Formula; Symmetry; Case; Functional; Remark; Result
Cu6GdLaCa; P6/mmm, #191; -; PET-OMat-S (machine-learned potential); -; bulk modulus 61 GPa
IrCu3Al4; P4/mmm; -; MACE-MPA-0 (machine-learned potential); without LO-TO splitting; highest zone-center phonon 356 cm⁻¹
C6H2Br4; P21/c, #14; -; HSE06+D3(BJ); -; calculated band gap 4.32 eV
Cd3HgS3Se; Amm2; -; v2-sregTM; -; calculated band gap 0.67 eV
CHN5O3; Cc, #9; -2.4% uniaxial strain along [001], other dimensions held; r2SCAN+D3(BJ); doubtful; electron effective mass 8.14 electron masses
TaNb10; C2/m; -; PBEsol; -; volume 17.5 Å³ per atom
YRu2GaC; Cmcm; -; HSE06; -; formation energy -0.50 eV per atom
Zn2CdNi2Se5; I-4m2, #119; -; r2SCAN; -; volume 22.0 Å³ per atom
HfGa2MgN4; P2/m, #10; -; PBEsol; -; calculated smallest direct gap 1.613 eV
RuO4; C2/c, #15; -1.5% uniaxial strain along [100]; rev-vdW-DF2; -; volume 15.2 Å³ per atom
Zr3Cd2O8; C2/m, #12; +1% biaxial strain in the (010) plane; HSE06; -; volume 14.4 Å³ per atom
Cu3Ni4Co; P2/m, #10; +2% biaxial strain in the (001) plane, other dimensions held; r2SCAN; -; "density of states within about 0.2 eV of the Fermi level 0.880 states/eV per atom; spin polarisation near the Fermi level -60.83 %; largest spin moment on one atom 2.035 μB"
Pt4Co3Mo; I4/mmm, #139; -; PET-OMat-S (machine-learned potential); -; volume 13.9 Å³ per atom
Ni4In; Immm, #71; spins ferromagnetic; r2SCAN; -; formation energy 0.03 eV per atom
ordered In0.2Ga0.8P; Cm, #8; -; HSE06; -; calculated band gap 2.27 eV
InKAs; C2/m, #12; on the lattice of RbInAs; r2SCAN; -; bulk modulus 18 GPa
LuTlTe2; P63/mmc, #194; -; MACE-MPA-0 (machine-learned potential); -; "shear modulus (Hill average) 16.06 GPa; Young's modulus (Hill average) 40.54 GPa; elastic constant C11 49.04 GPa; elastic constant C12 16.47 GPa; elastic constant C13 19.11 GPa; elastic constant C33 48.52 GPa"
tetradymite-type Bi2Se2Te; -; -; mBJ; -; "onset of strong absorption (10 per μm) 1.621 eV; reflectance at 589 nm 55.40 %; refractive index at 589 nm 5.926; extinction coefficient at 589 nm 2.275; refractive index at 193 nm 0.988; extinction coefficient at 193 nm 1.552"
AlAgO2; R-3m, #166; on the lattice of AgGaO2; PBEsol; -; calculated smallest direct gap 2.854 eV
PbVO2; R-3m, #166; spins up-up-down-down; r2SCAN; -; magnetic moment 0.00 μB per atom
PdNi2AsTe; P21/m; -; HSE06; -; density of states within about 0.2 eV of the Fermi level 0.351 states/eV per atom
Co2Zr5SiGe3; P3m1, #156; -; PBEsol; -; magnetic moment 0.08 μB per atom
BiMn2Na3O6; C2, #5; -; EV93; -; largest spin moment on one atom 3.583 μB
NbNi4; I4/m; -; PBEsol; -; bulk modulus 231 GPa
Ca3Ta2O3Te4; P63; -; SevenNet-l3i5 (machine-learned potential); -; "elastic constant C44 11.93 GPa; Poisson's ratio (Hill average) 0.367; longitudinal speed of sound in a polycrystal 3.082 km/s; transverse speed of sound in a polycrystal 1.413 km/s; elastic Debye temperature 164.6 K"
LaOs2Zn2C; P4/mmm; -; HSE06; -; "density of states within about 0.2 eV of the Fermi level 0.415 states/eV per atom; shear modulus (Hill average) 100.2 GPa; Young's modulus (Hill average) 252.2 GPa; elastic constant C11 397.5 GPa; elastic constant C12 102.9 GPa; elastic constant C13 92.78 GPa"
SnHf2S4Se2; P3m1, #156; at 0.5 GPa; HSE06+D3; -; "calculated smallest direct gap 2.110 eV; hole mass (harmonic mean over directions) 0.327 m_e"
BaC2; C2/m, #12; -; GW (G0W0@PBE); -; calculated smallest direct gap 4.570 eV
BiLiBa; P63/mmc, #194; -; HSE06; -; calculated smallest direct gap 1.164 eV
Ca4HfPtO8; P2/m; -4.5% biaxial strain in the (010) plane; r2SCAN; -; "lattice constant a 5.470 Å; lattice constant b 3.333 Å; lattice constant c 9.257 Å; density 6.513 g/cm³; mean distance to the nearest neighbour 2.111 Å; shortest distance from Hf to its first shell of neighbours 2.015 Å"
ordered CdS0.25Te0.75; R3m, #160; -; PBEsol; -; formation energy -0.40 eV per atom
ZrNiO3; R-3, #148; -; GAM; -; magnetic moment 0.40 μB per atom